Simulation summary

compound	space group	system	method	remark	result
Ta2AlC MAX phase	P63/mmc	Au substituting for Al, 1 in 8	GGA-PBEsol	-	DOS within ~0.4 eV of E<sub>F</sub> 0.355 states/eV per atom
tetragonal La<sub>4</sub>Ge<sub>2</sub>As	#122	-	OFR2	-	DOS within ~0.4 eV of E<sub>F</sub> 0.743 states/eV per atom
Sc4RhPt2Pd	R-3m	neutral Sc vacancy (next to 3 Pd, 4 Pt and 1 Rh), 32-atom cell	HSEsol	-	DOS within ~0.4 eV of E<sub>F</sub> 0.462 states/eV per atom
trigonal Ta<sub>5</sub>Nb<sub>3</sub>C<sub>2</sub>N<sub>2</sub>	#156	vanadium substituting for Nb (site 1 of 3), 1 in 12	r2SCAN+rVV10	-	DOS within ~0.4 eV of E<sub>F</sub> 0.376 states/eV per atom
tetragonal Ca<sub>4</sub>ZnAl	#123	neutral Al<sub>Ca</sub> defect (4-fold site), 24-atom cell	GGA-PBEsol	-	DOS within ~0.4 eV of E<sub>F</sub> 0.716 states/eV per atom
rhombohedral InCoF<sub>6</sub>	#148	-	r²SCAN	doubtful: the run may have ended in a false, metastable or unconverged electronic or spin state	DOS within ~0.4 eV of E<sub>F</sub> 0.347 states/eV per atom; degree of spin polarisation around E<sub>F</sub> -99.97 %
trigonal LaNi<sub>3</sub>GaB	#162	neutral V<sub>Ga</sub> defect, 36-atom cell	HSE06	-	DOS within ~0.4 eV of E<sub>F</sub> 0.420 states/eV per atom
monoclinic Pt<sub>2</sub>Se<sub>3</sub>Te	#6	Sb<sub>Te</sub> defect, 1 in 4	rVV10	-	DOS within ~0.4 eV of E<sub>F</sub> 0.315 states/eV per atom
trigonal AlMoCN	#156	neutral Mo<sub>Al</sub> defect, 36-atom cell	GGA-PBEsol	-	DOS within ~0.4 eV of E<sub>F</sub> 0.439 states/eV per atom
hexagonal HfTiPd<sub>4</sub>Al<sub>2</sub>	#187	-	r²SCAN	-	DOS within ~0.4 eV of E<sub>F</sub> 0.561 states/eV per atom
orthorhombic WPt<sub>5</sub>	#65	neutral V<sub>Pt</sub> defect (site 1 of 3), 36-atom cell	HSE06	-	DOS within ~0.4 eV of E<sub>F</sub> 0.583 states/eV per atom
rhombohedral La<sub>8</sub>As<sub>3</sub>P<sub>3</sub>N	#166	Se<sub>P</sub> defect, 1 in 6	HSE06	-	DOS within ~0.4 eV of E<sub>F</sub> 0.504 states/eV per atom
MgRh2In	P4/mmm	-	r2SCAN+D3(BJ)-ATM	-	DOS within ~0.4 eV of E<sub>F</sub> 0.329 states/eV per atom
YB4	P4/mbm	Lu substituting for Y, 1 in 8	HSE06	-	DOS within ~0.4 eV of E<sub>F</sub> 0.094 states/eV per atom
orthorhombic HfRhAl	#62	Sn<sub>Al</sub> defect, 1 in 8	optPBE-vdW	-	DOS within ~0.4 eV of E<sub>F</sub> 0.521 states/eV per atom
Sr2Au3AgGa4	P-4m2	neutral Sr vacancy, 30-atom cell	r2SCAN+rVV10	-	DOS within ~0.4 eV of E<sub>F</sub> 0.417 states/eV per atom
L12 Pt<sub>3</sub>Ag	#221	As<sub>Ag</sub> defect, 1 in 8	HISS	-	DOS within ~0.4 eV of E<sub>F</sub> 0.590 states/eV per atom
orthorhombic Mn<sub>6</sub>B<sub>2</sub>Si	#71	neutral V<sub>B</sub> defect (10-fold site), 36-atom cell	HSE06	-	DOS within ~0.4 eV of E<sub>F</sub> 0.297 states/eV per atom; degree of spin polarisation around E<sub>F</sub> -17.45 %; net μ<sub>spin</sub> per cell 68.27 μB; largest atomic spin magnetic moment 3.146 μB
cubic Hf<sub>4</sub>BN<sub>3</sub>	#221	-	LDA	-	DOS within ~0.4 eV of E<sub>F</sub> 0.277 states/eV per atom
Nb8AgAu23	I4mm	-	MS-B86bl	-	DOS within ~0.4 eV of E<sub>F</sub> 0.538 states/eV per atom
cubic HfRuRhIn	#216	-	HSE06	-	DOS within ~0.4 eV of E<sub>F</sub> 0.113 states/eV per atom
cubic Ce<sub>4</sub>Rh<sub>12</sub>Si	#229	-	MVS	-	DOS within ~0.4 eV of E<sub>F</sub> 0.925 states/eV per atom
Ti5Ru6Zn	Immm	neutral Zn-on-Ru antisite (next to 6 Ru, 6 Ti and 2 Zn), 24-atom cell	OFR2	-	DOS within ~0.4 eV of E<sub>F</sub> 0.406 states/eV per atom
trigonal VW<sub>4</sub>CN<sub>4</sub>	#156	As<sub>N</sub> defect (site 4 of 4), 1 in 16	r2SCAN+SOC	-	DOS within ~0.4 eV of E<sub>F</sub> 0.337 states/eV per atom
monoclinic Y<sub>3</sub>Pd<sub>8</sub>Au	#8	-	WC	-	DOS within ~0.4 eV of E<sub>F</sub> 0.496 states/eV per atom
ZrNbW4	F-43m	-	SCAN	-	DOS within ~0.4 eV of E<sub>F</sub> 0.569 states/eV per atom
rhombohedral HfZr<sub>2</sub>Co<sub>9</sub>	#166	-	r²SCAN	-	DOS within ~0.4 eV of E<sub>F</sub> 1.390 states/eV per atom
cubic Pt<sub>6</sub>CuSb	#225	Bi<sub>Sb</sub> defect, 1 in 4	r²SCAN	-	DOS within ~0.4 eV of E<sub>F</sub> 0.695 states/eV per atom
ScZr2PdCu2Al3	Amm2	In substituting for Pd, 1 in 4	r²SCAN	-	DOS within ~0.4 eV of E<sub>F</sub> 0.542 states/eV per atom
hexagonal AuCu<sub>2</sub>	#194	-	LDA	-	DOS within ~0.4 eV of E<sub>F</sub> 0.285 states/eV per atom
tetragonal LaNiRuGe<sub>2</sub>	#119	neutral La<sub>Ru</sub> defect, 25-atom cell	optB86b-vdW	-	DOS within ~0.4 eV of E<sub>F</sub> 0.569 states/eV per atom
MoIrO6	P4/mnc	-	HSE06	-	DOS within ~0.4 eV of E<sub>F</sub> 0.351 states/eV per atom